DFT results

compound, space group, case, method, remark, result
amorphous Al2O3 surface bearing 7.2 OH groups per nm², -, "reaction O-H* + Mo(PhEt)2 → O-Mo(PhEt)(PhEt·H)* (Mo(PhEt)2 = bis(ethylbenzene)molybdenum) at a full inhibitor layer of acetic acid (bound by AcOH + OH* → C2H3O2* + H2O; 5.4 per nm²), less one molecule per cell,, surface cell area 1.11 nm²", r²SCAN+rVV10, "not checked against measurements; a surface atom is drawn up, over an unknown barrier; an unconfirmed saddle; one patch of a glass that a learned potential made; the reference layer relaxed to a lower form; the slab has a lower form", "TS energy relative to separated reactants 1.98 eV; activation barrier from the adsorbed state 2.64 eV; transition-state energy difference between the inhibited and uninhibited surfaces (inhibited − uninhibited, each at its best site) 1.71 eV"
B on S's site in free-standing monolayer 2H-WS2, -, -, hybrid DFT (HSE06), "a lower bound, as the guest's own compounds aren't counted; not checked against measurements", "neutral defect formation energy under W-rich conditions, with μ_B referenced to α-B 2.92 eV; neutral defect formation energy under S-rich conditions, with μ_B referenced to α-B 4.29 eV"
amorphous InGaZnO4 (cooled at 3 K/ps), -, "O atom (bonded to 1 In and 3 Zn; 3.48 Å from the defect) at interstitial H (charge +1; as a hydroxyl; nearest metals Zn at 2.4 Å, In at 2.7 Å, Zn at 2.9 Å, Ga at 3.0 Å and Zn at 3.0 Å)", LAK on r²SCAN geometries, such values missed their lab check; a learned potential made the glass; includes a lasting rearrangement of the glass, ¹⁷O NMR quadrupolar coupling parameter C_Q -1.72 MHz
gaseous SiCl2(OEt)⁻, -, "singlet, anion of: dichloro(ethoxo)silicon", ωB97X-D3(BJ), -, central atom–ligand distance d(Si–Cl) 2.243 angstrom; Si–O distance 1.685 angstrom; Cl–Si–Cl interatomic angle 95 degrees; Cl–Si–O angle 98 degrees
"SiOCH, modeled as methylated amorphous SiO2 with 2.8 Si-CH3 and 1.4 OH per nm²", -, "reaction OH* + HexSH → C6H13S* + H2O (HexSH = hexanethiol), surface cell area 1.45 nm²", ωB97M-V//r²SCAN+rVV10, r2SCAN+rVV10 missed its lab check on barriers; one patch of a glass that a learned potential made; the slab may have a lower form, activation barrier from the adsorbed state 1.86 eV; TS energy relative to separated reactants 0.94 eV
removal of OH from gaseous RuCl(OH) to leave RuCl, -, -, ωB97M-V//ωB97X-D3(BJ), not checked against measurements, bond dissociation energy D_0 3.63 eV
otherwise H-passivated Si(001)-(2×1) surface, -, "band of the Si-H stretch of SiH2 bonded to two Si (the higher in wavenumber of 2 such; one mode per cell) at the reacting site before the step Cl* + H* → HCl(g) (with both atoms from the first of two neighbouring top atoms that aren't dimerised (SiH-Cl and SiH-H); each site atom also has an outer H), 2.4 nm² surface cell", r²SCAN+rVV10, -, average interatomic distance in the bonds that stretch 1.482 angstrom; Cartesian interatomic force constant along the bond 16.8 eV/Å²
Al3Hf2, "Fdd2, orthorhombic", "r2SCAN cell and atomic positions, with b > a > c", LAK + Boltzmann transport with a constant mean free path, the same calculation in r2SCAN missed its lab check, "295 K Hall concentration (unsigned, from the mean Hall coefficient) 1.51 ×10²² cm⁻³; μ_Hall/ℓ (T = 295 K, MFP ℓ in nm) 2.24 cm² V⁻¹ s⁻¹"
gas-phase dissociative ionization e⁻ + InH(NMe2) → InH + NMe2⁺ + 2 e⁻, -, -, ωB97M-V//ωB97X-D3(BJ), "not checked against measurements; a ground state's spin is unsure; the ion is taken intact, though it has a lower isomer", thermochemical threshold at 0 K 9.87 eV
lanthanum disilicide, "I41/amd, tetragonal", substitutional Cl (Cl_La) in the off-centre configuration, DFT (r2SCAN), not checked against measurements, "E_f − E_f,min for Cl sites, La-rich limit bounded by zero native defect formation energy 2.39 eV; E_f − E_f,min for Cl sites, Si-rich limit bounded by zero native defect formation energy 0.00 eV; formation energy relative to the most stable Cl site, at the midpoint of the chemical potential range 0.65 eV"
wurtzite ZnO, P63mc, Pd on Zn's site, DFT (r2SCAN), -, "shortest Pd–O separation, defect charge +1 2.06 angstrom; Pd displacement from the ideal lattice site, charge state +1 0.03 angstrom; shortest Pd–O separation, defect charge 0 2.13 angstrom; Pd displacement from the ideal lattice site, charge state 0 0.32 angstrom; shortest Pd–O separation, defect charge -1 2.06 angstrom; Pd displacement from the ideal lattice site, charge state -1 0.76 angstrom"
gold, "Fm-3m, cubic", fully relaxed (110)[1-10] shear deformation, DFT (r2SCAN), -, E_strain at shear strain γ = 17.5% 11.2 meV per atom; E_strain at shear strain γ = 21% 14.2 meV per atom; E_strain at shear strain γ = 24.5% 16.8 meV per atom
β-Si3N4(0001) surface with 6.0 NH2 and 6.0 NH groups per nm², -, "O atom (in CH3O3S, which has no bond to the surface; bonded to S; accepting an H bond from N; one of 3 alike) of reacted MeSO3H (split into CH3O3S (with no bond to the surface) and H (on N)), 0.67 nm⁻² coverage", PBEsol ΔSCF on r²SCAN+rVV10 geometries, not checked against measurements; other products may be lower, ΔBE(O 1s) relative to gas-phase MeSO3H (O bonded to S) -3.08 eV
the gas-phase silylation AlH(CH3)2 + Si2H6 → Al(SiH3)(CH3)2 + SiH4, -, -, ωB97M-V//ωB97X-D3(BJ), -, Eckart tunneling coefficient of the highest-lying transition state at 100 °C 1.1; Eckart tunneling coefficient of the highest-lying transition state at 200 °C 1; Eckart tunneling coefficient of the highest-lying transition state at 300 °C 1; Eckart tunneling coefficient of the highest-lying transition state at 400 °C 1
"bare, distorted (100) surface of cubic TaN", -, "F atom (in C4F6; bonded to C; F-C 1.29 Å; one of 2 alike) of reacted octafluorocyclobutane (split into C4F6 (on Ta) and 2 × F (on Ta)), 0.65 nm⁻² coverage", r²SCAN+rVV10, "the thin slab distorts; the surface is metastable, as it has a lower form; other products may be lower", z − z(top heavy atom of the adsorbate-free surface) 3.9 angstrom
Ti(CH3CH(CH3)O)3 adsorbed on Al-terminated γ-TiAl(110), -, -, optB88-vdW//rev-vdW-DF2, the same calculation in rev-vdW-DF2 missed its lab check, formation energy w.r.t. Ti(s) + CH4(g) + H2O(g) + H2(g) 0.05 eV
"loss of one H atom from adsorbed AlH(CH3)2Cl to the Al/Rh-terminated RhAl(110) surface, leaving Al(CH3)2Cl* and H*", -, -, r²SCAN+rVV10//rev-vdW-DF2, this method puts whole depositions too far uphill; a bond is so stretched that an adsorbate may be little more than its pieces, "reaction energy relative to isolated adsorbed species, without coadsorbate interactions 0.02 eV"
an O vacancy with added H near the interface of Si4O5N2 on Si(001), -, 0.3 Å into the amorphous Si4O5N2 from interface 1, hybrid DFT (HSE06), one site in one model; its depth differs with its charge; not checked against measurements, binding energy (positive if bound) relative to interstitial H 4.3 Å into the amorphous Si4O5N2 (Fermi level at the CBM of Si) 0.52 eV
antiparallel bilayer HfS2 with AbC AcB stacking, -, "under 8 GPa of vertical compressive stress, atomic planes lettered upward, capitals mark anions", DFT (LDA), not checked against measurements, absolute VBM position (referenced to the vacuum above) -6.332 eV; E_CBM w.r.t. the vacuum above the top surface -5.462 eV
hydroxylated m-HfO2(-111) with terminal and bridging OH coverages of 2.3 and 2.3 nm⁻², -, "surface Hf atom (bonded to 6 O, and to O of the adsorbate; 1.9 Å below the adsorbate-free surface's top heavy atom) beside the adsorbed product of the step O-Hf(NEt2)3* + H2O → O-Hf(NEt2)2(OH)* + HNEt2 (earlier: Hf(NEt2)4 binds at O-H and loses NEt2 as HNEt2), 0.76 nm⁻² coverage", PBEsol ΔSCF on r²SCAN+rVV10 geometries, "its lab check passed, but had no case like this; its calibration, in a metal, may not carry over; the product may have lower forms; less sure for a transition metal in a compound", Hf 4f7/2 core-electron binding energy (CEBE) from the adsorbate-free substrate's vacuum level on a scale anchored to one measured line 20.93 eV
wurtzite GaN doped with 33.3% Y on the cation sites, -, "(0001) film, ε_xx = ε_yy = -1%, single SQS cell (Ga32Y16N48), single ferroelectric domain", r²SCAN+rVV10, this method missed its lab check, "out-of-plane d33,f of a substrate-clamped film 7.17 pm/V"
pristine Si–O bond near the a-SiO2/a-InGaZnO4 interface (structural model 2), -, "0.8 Å into the amorphous SiO2 from interface 2, total charge 0, reaction: Si-O + H2O → Si-OH + H-O", r²SCAN + harmonic transition-state theory, "one path at one site in one model; an end point may not be fully relaxed; more than one step, with one saddle converged; only H's modes are counted, with one too many at the saddle; no tunnelling; not checked against measurements", k_H/k_D for the forward reaction at 125 °C 1.1; k_H/k_D for the forward reaction at 400 °C 1.1
clean Mo(110) surface after uptake of 10.7 F atoms/nm², -, "removal of one surface atom as MoF6(g), 0.84 nm² supercell", r²SCAN+rVV10, not checked against measurements; an upper bound, "lowest removal energy found among the sites, with any ligands supplied by the surface 8.02 eV"
amorphous In-Ga-Zn-O (In:Ga:Zn = 1:3:6), -, "O atom (bonded to 1 In, 1 Ga and 1 Zn; 3.08 Å from the defect) at interstitial H (charge +1; as a hydroxyl; nearest metals Ga at 2.4 Å, In at 2.6 Å, In at 2.6 Å, Zn at 2.7 Å and Zn at 2.9 Å)", DFT (r2SCAN), "not checked against measurements; a learned potential made the glass; without the cell's charged background, about 0.2 eV higher per unit of positive charge; with the core hole its sign may differ", initial-state O 1s binding energy relative to the average for oxygen in the defect-free film -0.16 eV; initial-state O 1s core-level binding energy shift relative to the same atom in the defect-free structure 0.09 eV
Ru(EtCp)2 adsorbed on Ru(10-11), -, -, optB88-vdW//rev-vdW-DF2, the same calculation in rev-vdW-DF2 missed its lab check on binding energies, harmonic Gibbs free energy of adsorption at 10 Pa and 200 °C -0.32 eV; harmonic Gibbs free energy of adsorption at 10 Pa and 300 °C -0.04 eV; harmonic Gibbs free energy of adsorption at 10 Pa and 400 °C 0.24 eV
cubic diamond (carbon), -, nitrogen on a lattice site (NC), r²SCAN with HSE06 band edges, such peaks were too low in GaN; this method missed its lab check on levels, photoluminescence peak energy for radiative recombination of a valence-band hole with the defect in charge state 0 2.25 eV
wurtzite AlN doped with 33.3% Lu on the cation sites, -, "(0001) growth plane, -1% biaxial strain, disorder represented by a single quasi-random Al32Lu16N48 supercell", r²SCAN+rVV10, this method missed its lab check, "high-frequency dielectric constant perpendicular to the c axis 5.02; ε_∞,∥ 5.18"
cubic Sc2O3, Ia-3, "vacancy of O next to a vacancy of Sc, charge -1, on the Sc site with 6 O at 2.08 to 2.16 Å", DFT (r2SCAN), "such values missed their lab check, which had only other elements", "initial-state Sc 2p BE shift vs. pristine bulk (one atom, 2.7 Å from defect center) -0.41 eV; initial-state Sc 2p core-level binding-energy shift relative to the perfect crystal, averaged over 2 atoms 3.1 Å from the defect center -0.06 eV; initial-state Sc 2p BE shift vs. pristine bulk (one atom, 3.4 Å from defect center) -0.50 eV; initial-state Sc 2p BE shift vs. pristine bulk (one atom, 3.5 Å from defect center) -0.39 eV; initial-state Sc 2p core-level binding-energy shift relative to the perfect crystal, averaged over 2 atoms 3.8 Å from the defect center -0.51 eV; initial-state Sc 2p BE shift vs. pristine bulk (one atom, 4.0 Å from defect center) -0.55 eV"
water attack on SiH(SiH3)2-H (a cluster analogue of silicon) with Si–H bond rupture in aqueous media, -, "direct mechanism in pure water, no adduct, 3 extra explicit H2O, alternative to the lowest-energy path found", PBE0-D3(BJ)/SMD//B3LYP-D4, this method missed its lab check, "ΔG‡(25 °C, largest rise from reactants or any earlier minimum) 119.0 kJ mol⁻¹"
zinc blende gallium monoarsenide, "F-43m, cubic", "substitutional chromium impurity at the gallium site (CrGa), spin magnetic moments of 3 and 4 μB in charge states 0 and -1, respectively", hybrid DFT (HSE06), such values missed their lab check, "Franck–Condon shift d_FC in charge state 0, from the geometry of charge state -1 0.15 eV; HR factor, q = 0, starting at the q = -1 geometry 12; effective phonon energy at charge 0, 0/-1 configuration coordinate 12 meV; Franck–Condon shift d_FC in charge state -1, from the geometry of charge state 0 0.14 eV; HR factor, q = -1, starting at the q = 0 geometry 11; effective phonon energy at charge -1, 0/-1 configuration coordinate 12 meV"
transition state of nitrogen in-diffusion at the Al–Sc-terminated Al3Sc(111) surface, -, "between the most stable adsorbed and absorbed (≤ 2.15 Å deep) states of N, at 1.1 atoms/nm²", rev-vdW-DF2, -, lower transverse-mode frequency of nitrogen in the rigid-lattice approximation 492 cm-1; vibrational wavenumber of N in the frozen host (upper of two modes normal to the path) 595 cm-1
amorphous indium gallium oxide with an atomic In:Ga ratio of 1:2, -, nearest metal to an H on metal at an O vacancy holding one H (charge -1; with two electrons trapped on metals), HSE06 ΔSCF on r²SCAN geometries, "not checked against measurements; a learned potential made the glass; without the cell's charged background, about 0.2 eV higher per unit of positive charge; some sites may ionize in a larger cell; most sites are probably less stable than at charge +1", "avg. ΔBE(Ga 2p) (4 Ga sites, vs. mean Ga BE of the defect-free film) -0.22 eV; Ga 2p XPS binding-energy shift from the element's average in the defect-free film (lowest of 4 sites occupied by Ga) -0.56 eV; Ga 2p binding energy minus its mean over Ga atoms in the defect-free film, highest of 4 sites where the atom in question is Ga 0.11 eV"